DFT results

Compound; Space group; Case; Functional; Remark; Surface energy [J/m2]
tetragonal V2RhGa (100); I4/mmm; d_slab = 10.3 Å; HSE06; doubtful: it includes the strain energy of another functional's geometry; 2.48
trigonal Cu2SnP2 (10-11); P-3m1; d_slab = 5.9 Å; r2SCAN; -; 0.52
Ta2CN; Cmc21; (110) surface, 12.4 Å film; r2SCAN; -; 2.90
Heusler DyAu2In (110); -; d_slab = 4.9 Å; SevenNet-l3i5 (machine-learned potential); -; 0.68
SrCu2In5; C2/m; (010) surface, 7.8 Å film; HSE12; doubtful: it includes the strain energy of another functional's geometry; 0.84
tetragonal ScNi2P2 (100); I4/mmm; d_slab = 5.6 Å; PET-OMat-S (machine-learned potential); -; 1.45
cubic NbMnCoGa (110); F-43m; d_slab = 4.2 Å; HSE06; doubtful: it includes the strain energy of another functional's geometry; 1.25
orthorhombic Ga2BN2P (100); Imm2; d_slab = 8.0 Å; r2SCAN+rVV10; -; 1.47